DFT results

BeFe₂Si (P4/mmm) by vdW-DF2 → mean density of states in a window of roughly ±0.2 eV centred on EF 0.959 states/eV per atom, average Fermi velocity 3.022 10⁵ m/s, spin polarization near the Fermi level -55.29 %, maximum spin magnetic moment on a single atom 0.589 μB, VRH Poisson's ratio 0.277, longitudinal sound speed in the polycrystalline material 7.340 km/s